Calculated properties

crystal & system & functional & remark & mean energy of the lowest Ti d level in the conduction band (above the valence band edge) [eV] & bottom of the lowest Ti d level in the conduction band (above the valence band edge) [eV] & top of the lowest Ti d level in the conduction band (above the valence band edge) [eV] & filling of the lowest Ti d level in the conduction band [%] & share on Ti of the lowest Ti d level in the conduction band [%] \\
\hline
heavily titanium-doped SnO2 (P42/mnm) with 2.08% tin-site substitution (5.7×10²⁰ cm⁻³) & periodic array of neutral dopants, at the undoped r2SCAN lattice, no spin-orbit coupling & LAK on r2SCAN geometries & not checked against measurements & 3.12 & 3.09 & 3.13 & 0.0 & 83 \\